First-principles data

Ta2NbWC3 (R3m), (11-20) surface, 7.7 Å film / r²SCAN / surface energy per unit area: 3.31 J/m^2
MnP-type iron monoarsenide(001) slab (Pnma), 5.9-Å-thick slab / MACE-MPA-0 (machine-learned potential) (remark: not the ground state) / surface energy per unit area: 1.38 J/m^2
Ga1 Rh3(311) slab (Pm-3m), 11.4-Å-thick slab / PET-OMat-S (machine-learned potential) / surface energy per unit area: 1.84 J/m^2
K2 Pt1 Sb2(100) slab (Cmcm), 6.9-Å-thick slab / GGA-PBEsol / surface energy per unit area: 0.15 J/m^2
Ca1 Co1 Ge2 Ni1(100) slab (I-4m2), 7.9-Å-thick slab / optB88-vdW (remark: doubtful: it includes the strain energy of another functional's geometry) / surface energy per unit area: 1.49 J/m^2
Ca1 F4 H2(010) slab (Fddd), 12.6-Å-thick slab / MS-B86bl (remark: doubtful: it includes the strain energy of another functional's geometry) / surface energy per unit area: 0.24 J/m^2
C1 Si3(11-20) slab (P-6m2), 8.5-Å-thick slab / r²SCAN / surface energy per unit area: 0.31 J/m^2
Ag1 Cu1 F6(10-10) slab (R-3), 4.5-Å-thick slab / vdW-DF-C09 (remark: doubtful: it includes the strain energy of another functional's geometry) / surface energy per unit area: 0.57 J/m^2
Ba3 La1 Mg4(110) slab (P4/mmm), 8.8-Å-thick slab / r²SCAN+D3(BJ)-ATM (remark: doubtful: it includes the strain energy of another functional's geometry) / surface energy per unit area: 0.59 J/m^2
Ba2Pd6GeAs (R-3m), (11-20) surface, 6.7 Å film / GGA-PBEsol / surface energy per unit area: 0.96 J/m^2
NaSrBi (P-62m), (10-10) surface, 21.6 Å film / LAK (remark: doubtful: it includes the strain energy of another functional's geometry) / surface energy per unit area: 0.60 J/m^2
Ta2PtPd4 (C2/m), (100) surface, 4.4 Å film / r²SCAN+rVV10+SOC (remark: doubtful: it includes the strain energy of another functional's geometry) / surface energy per unit area: 2.54 J/m^2
Se4 Ti3(010) slab (C2/m), 5.2-Å-thick slab / r²SCAN / surface energy per unit area: 0.68 J/m^2
Co1 O4 V1(001) slab (C2/m), 11.8-Å-thick slab / PBEsol+U (remark: doubtful: it includes the strain energy of another functional's geometry) / surface energy per unit area: 1.09 J/m^2
Mg4IrPtAl2 (P-6m2), (11-20) surface, 8.6 Å film / SG4 (remark: doubtful: it includes the strain energy of another functional's geometry) / surface energy per unit area: 1.49 J/m^2
Ir5CoAl4 (P4/mmm), (110) surface, 4.2 Å film / r²SCAN (remark: doubtful) / surface energy per unit area: 2.32 J/m^2
Bi2 Ga1 In6(110) slab (C2/m), 9.3-Å-thick slab / HSE (remark: doubtful: it includes the strain energy of another functional's geometry) / surface energy per unit area: 0.34 J/m^2
Ga2 Po1 Se4(100) slab (I4/m), 11.3-Å-thick slab / r²SCAN / surface energy per unit area: 0.28 J/m^2
La5PSe4 (I4/mmm), (110) surface, 9.0 Å film / HISS (remark: doubtful: it includes the strain energy of another functional's geometry) / surface energy per unit area: 0.55 J/m^2
Au1 Ca1 Sn1 Y1(110) slab (F-43m), 5.2-Å-thick slab / optB88-vdW (remark: doubtful: it includes the strain energy of another functional's geometry) / surface energy per unit area: 0.76 J/m^2
Nb1 O4 Rh1(010) slab (P2/c), 5.7-Å-thick slab / MACE-MPA-0 (machine-learned potential) / surface energy per unit area: 0.91 J/m^2
N1 Rh1 Zr3(110) slab (Cmcm), 12.5-Å-thick slab / HSE (remark: doubtful: it includes the strain energy of another functional's geometry) / surface energy per unit area: 2.12 J/m^2
Mo1 Ni2 Zn1(110) slab (P4/mmm), 9.3-Å-thick slab / HSE (remark: doubtful: it includes the strain energy of another functional's geometry) / surface energy per unit area: 2.31 J/m^2
Co1 Mo1 Ni2 Si5(100) slab (Imm2), 7.6-Å-thick slab / HSE (remark: doubtful: it includes the strain energy of another functional's geometry) / surface energy per unit area: 1.66 J/m^2